r2SCAN run on ThSiSe (I4/mmm) finished: unit-cell edge length a = 4.002 Å, c-axis lattice parameter = 17.74 Å, mass per unit volume = 7.926 g/cm³, mean distance to the closest neighbouring atom = 2.952 Å, mean separation ⟨d⟩ between silicon and its 8 closest neighbors = 2.944 Å [experiment: ThSiSe (tetragonal, P4/nmm): density 7.99 g/cm³ (X-ray density)]